First-principles data

compound	space group	functional	result
HfPtAu	P4/mmm, No. 123	DFT (r2SCAN)	V/N 17.7 Å³ per atom
Hf2NiGe2	C2/m, No. 12	DFT (r2SCAN)	formation enthalpy -0.73 eV/atom
MgAgIn	I4mm, No. 107	DFT (r2SCAN)	plasma energy 7.02 eV; rms band velocity at the Fermi level 12.5 ×10⁵ m/s; ρλ 13.4 ×10⁻¹⁶ Ω m²; ħω_p,min 3.42 eV; ωp,max 8.25 eV; resistivity scaling figure of merit ρλ for the best axis 9.91 ×10⁻¹⁶ Ω m²
Fe2WO6	Pbcn, No. 60	r2SCAN+U	ΔE to next VB (same spin) 0.00 eV
C6Br2F4	P21/c, No. 14	r2SCAN+rVV10	formation enthalpy -0.56 eV/atom
La5In2Ge2	Cmce	DFT (r2SCAN)	magnitude of the Ge quadrupole coupling constant 42.8 MHz; highest Ge NQR frequency 7.12 MHz
Y3Zn3In2	Cmcm, No. 63	DFT (r2SCAN)	ρλ along the worst axis 31.1 ×10⁻¹⁶ Ω m²; current spin polarization 6 %
C10H12Cl4CoN2	P-1, No. 2	r2SCAN+rVV10 shifted to the HSE06 gap	static index of refraction (electronic only) 1.68; high-frequency dielectric constant ε∞ 2.84; refractive index n (λ = 589 nm) 1.71; double refraction at long wavelengths 0.174; birefringence at 589 nm 0.186; Abbe number 34